According to r2SCAN meta-GGA, Ti3N (R-3c) has a states at the Fermi level per eV per atom of its element (Ti 3d) of 0.89 and a states at the Fermi level per eV per atom of its element (N 2p) of 0.094.
At the r2SCAN+rVV10 level, AgIn3Bi (P21/m) shows a states at the Fermi level per eV per atom of its element (Ag 4d) of 0.048, a states at the Fermi level per eV per atom of its element (In 5s) of 0.11, a states at the Fermi level per eV per atom of its element (In 5p) of 0.31, a states at the Fermi level per eV per atom of its element (Bi 6s) of 0.035 and a states at the Fermi level per eV per atom of its element (Bi 6p) of 0.53.
At the r2SCAN meta-GGA level, YAg2Sb2 (Cmcm) shows a states at the Fermi level per eV per atom of its element (Y 4d) of 0.33, a states at the Fermi level per eV per atom of its element (Ag 4d) of 0.039, a states at the Fermi level per eV per atom of its element (Sb 5s) of 0.028 and a states at the Fermi level per eV per atom of its element (Sb 5p) of 0.30.
According to r2SCAN meta-GGA, ScIrIn5 (P4/mmm) has a states at the Fermi level per eV per atom of its element (Sc 3d) of 0.58, a states at the Fermi level per eV per atom of its element (Ir 5d) of 0.35, a states at the Fermi level per eV per atom of its element (In 5s) of 0.047 and a states at the Fermi level per eV per atom of its element (In 5p) of 0.20.
According to r2SCAN meta-GGA, RhAuAl2 (Cm) has a states at the Fermi level per eV per atom of its element (Rh 4d) of 0.58, a states at the Fermi level per eV per atom of its element (Au 5d) of 0.054 and a states at the Fermi level per eV per atom of its element (Al 3p) of 0.18.
According to r2SCAN meta-GGA, TaV4Ga3 (Immm) has a states at the Fermi level per eV per atom of its element (Ta 5d) of 0.44, a states at the Fermi level per eV per atom of its element (V 3d) of 0.84, a states at the Fermi level per eV per atom of its element (Ga 4s) of 0.010 and a states at the Fermi level per eV per atom of its element (Ga 4p) of 0.11.
At the r2SCAN meta-GGA level, VGa2Al8 (C2/m) shows a states at the Fermi level per eV per atom of its element (V 3d) of 1.01, a states at the Fermi level per eV per atom of its element (Ga 4s) of 0.12, a states at the Fermi level per eV per atom of its element (Ga 4p) of 0.23 and a states at the Fermi level per eV per atom of its element (Al 3p) of 0.19.
According to r2SCAN meta-GGA, La2Au4Al3Ge (P-4m2) has a states at the Fermi level per eV per atom of its element (La 5d) of 0.97, a states at the Fermi level per eV per atom of its element (La 4f) of 0.11, a states at the Fermi level per eV per atom of its element (Au 5d) of 0.12, a states at the Fermi level per eV per atom of its element (Al 3p) of 0.48, a states at the Fermi level per eV per atom of its element (Ge 4s) of 0.059 and a states at the Fermi level per eV per atom of its element (Ge 4p) of 0.29.
At the r2SCAN meta-GGA level, Y4Rh3 (R-3m) shows a states at the Fermi level per eV per atom of its element (Y 4d) of 0.50 and a states at the Fermi level per eV per atom of its element (Rh 4d) of 0.14.
According to r2SCAN meta-GGA, Co5Ir4 (I4/mmm) has a states at the Fermi level per eV per atom of its element (Co 3d) of 0.96 and a states at the Fermi level per eV per atom of its element (Ir 5d) of 1.07.
According to r2SCAN meta-GGA, La2PdAg3 (Pmm2) has a states at the Fermi level per eV per atom of its element (La 5d) of 1.34, a states at the Fermi level per eV per atom of its element (La 4f) of 0.14, a states at the Fermi level per eV per atom of its element (Pd 4d) of 0.14 and a states at the Fermi level per eV per atom of its element (Ag 4d) of 0.044.
According to r2SCAN meta-GGA, SrRh2SnSb (P4/nmm) has a states at the Fermi level per eV per atom of its element (Sr 4d) of 0.52, a states at the Fermi level per eV per atom of its element (Rh 4d) of 0.82, a states at the Fermi level per eV per atom of its element (Sn 5s) of 0.039, a states at the Fermi level per eV per atom of its element (Sn 5p) of 0.60, a states at the Fermi level per eV per atom of its element (Sb 5s) of 0.051 and a states at the Fermi level per eV per atom of its element (Sb 5p) of 0.49.
According to r2SCAN meta-GGA, Sc3PdCu8 (P3m1) has a states at the Fermi level per eV per atom of its element (Sc 3d) of 1.12, a states at the Fermi level per eV per atom of its element (Pd 4d) of 0.13 and a states at the Fermi level per eV per atom of its element (Cu 3d) of 0.13.
At the r2SCAN+rVV10 level, EuTc2O8 (P-3m1) shows a states at the Fermi level per eV per atom of its element (Eu 5d) of 0.024, a states at the Fermi level per eV per atom of its element (Eu 4f) of 1.94, a states at the Fermi level per eV per atom of its element (Tc 4d) of 0.080 and a states at the Fermi level per eV per atom of its element (O 2p) of 0.018.
According to r2SCAN meta-GGA, Ta2Cr4Si5 (Ibam) has a states at the Fermi level per eV per atom of its element (Ta 5d) of 0.66, a states at the Fermi level per eV per atom of its element (Cr 3d) of 0.93 and a states at the Fermi level per eV per atom of its element (Si 3p) of 0.075.
According to r2SCAN meta-GGA, Ti2FeCo (P4/mmm) has a states at the Fermi level per eV per atom of its element (Ti 3d) of 0.40, a states at the Fermi level per eV per atom of its element (Fe 3d) of 0.36 and a states at the Fermi level per eV per atom of its element (Co 3d) of 0.18.
At the r2SCAN meta-GGA level, Mg2Ni12P7 (P-6) shows a states at the Fermi level per eV per atom of its element (Ni 3d) of 0.72 and a states at the Fermi level per eV per atom of its element (P 3p) of 0.50.
At the r2SCAN meta-GGA level, Hf5Zn4Al (P4/mmm) shows a states at the Fermi level per eV per atom of its element (Hf 5d) of 0.59, a states at the Fermi level per eV per atom of its element (Zn 3d) of 0.010 and a states at the Fermi level per eV per atom of its element (Al 3p) of 0.090.
According to r2SCAN meta-GGA, LaAgZnGa2 (I-4m2) has a states at the Fermi level per eV per atom of its element (La 5d) of 0.68, a states at the Fermi level per eV per atom of its element (La 4f) of 0.080, a states at the Fermi level per eV per atom of its element (Ag 4d) of 0.059, a states at the Fermi level per eV per atom of its element (Zn 3d) of 0.011, a states at the Fermi level per eV per atom of its element (Ga 4s) of 0.037 and a states at the Fermi level per eV per atom of its element (Ga 4p) of 0.34.
At the r2SCAN meta-GGA level, La2GaAl (P4/mmm) shows a states at the Fermi level per eV per atom of its element (La 5d) of 0.40, a states at the Fermi level per eV per atom of its element (La 4f) of 0.055, a states at the Fermi level per eV per atom of its element (Ga 4s) of 0.034, a states at the Fermi level per eV per atom of its element (Ga 4p) of 0.19 and a states at the Fermi level per eV per atom of its element (Al 3p) of 0.18.
According to r2SCAN meta-GGA, Ni6AlSn (P4/mmm) has a states at the Fermi level per eV per atom of its element (Ni 3d) of 0.43, a states at the Fermi level per eV per atom of its element (Al 3p) of 0.12, a states at the Fermi level per eV per atom of its element (Sn 5s) of 0.073 and a states at the Fermi level per eV per atom of its element (Sn 5p) of 0.17.
According to r2SCAN meta-GGA, ScRuIrSn (F-43m) has a states at the Fermi level per eV per atom of its element (Sc 3d) of 0.034, a states at the Fermi level per eV per atom of its element (Ru 4d) of 0.18, a states at the Fermi level per eV per atom of its element (Ir 5d) of 0.12, a states at the Fermi level per eV per atom of its element (Sn 5s) of 0.00 and a states at the Fermi level per eV per atom of its element (Sn 5p) of 0.019.
According to r2SCAN meta-GGA, Zn5Al (Amm2) has a states at the Fermi level per eV per atom of its element (Zn 3d) of 0.009 and a states at the Fermi level per eV per atom of its element (Al 3p) of 0.24.
At the r2SCAN meta-GGA level, Y2AuGa (Amm2) shows a states at the Fermi level per eV per atom of its element (Y 4d) of 0.72, a states at the Fermi level per eV per atom of its element (Au 5d) of 0.064, a states at the Fermi level per eV per atom of its element (Ga 4s) of 0.011 and a states at the Fermi level per eV per atom of its element (Ga 4p) of 0.43.
At the r2SCAN meta-GGA level, VPd9Bi2 (P4/mmm) shows a states at the Fermi level per eV per atom of its element (V 3d) of 2.03, a states at the Fermi level per eV per atom of its element (Pd 4d) of 0.42, a states at the Fermi level per eV per atom of its element (Bi 6s) of 0.038 and a states at the Fermi level per eV per atom of its element (Bi 6p) of 0.80.
At the r2SCAN meta-GGA level, Zr4Ni2H9 (P-1) shows a states at the Fermi level per eV per atom of its element (Zr 4d) of 0.69, a states at the Fermi level per eV per atom of its element (Ni 3d) of 0.67 and a states at the Fermi level per eV per atom of its element (H 1s) of 0.013.
According to r2SCAN meta-GGA, Ti5Al11 (P4mm) has a states at the Fermi level per eV per atom of its element (Ti 3d) of 0.88 and a states at the Fermi level per eV per atom of its element (Al 3p) of 0.11.
At the r2SCAN meta-GGA level, Y3Ir2Ga9 (Immm) shows a states at the Fermi level per eV per atom of its element (Y 4d) of 0.34, a states at the Fermi level per eV per atom of its element (Ir 5d) of 0.47, a states at the Fermi level per eV per atom of its element (Ga 4s) of 0.016 and a states at the Fermi level per eV per atom of its element (Ga 4p) of 0.13.
At the r2SCAN meta-GGA level, SrFe2P2 (I4/mmm) shows a states at the Fermi level per eV per atom of its element (Sr 4d) of 0.097, a states at the Fermi level per eV per atom of its element (Fe 3d) of 0.23 and a states at the Fermi level per eV per atom of its element (P 3p) of 0.030.
At the r2SCAN meta-GGA level, Hf2Ni3Si4 (Cmce) shows a states at the Fermi level per eV per atom of its element (Hf 5d) of 0.53, a states at the Fermi level per eV per atom of its element (Ni 3d) of 0.36 and a states at the Fermi level per eV per atom of its element (Si 3p) of 0.15.
According to r2SCAN meta-GGA, Ho2FeC4 (Ibam) has a states at the Fermi level per eV per atom of its element (Ho 5d) of 0.025, a states at the Fermi level per eV per atom of its element (Fe 3d) of 0.083 and a states at the Fermi level per eV per atom of its element (C 2p) of 0.017.
At the r2SCAN meta-GGA level, Ba3Al4 (Immm) shows a states at the Fermi level per eV per atom of its element (Ba 5d) of 0.66 and a states at the Fermi level per eV per atom of its element (Al 3p) of 0.70.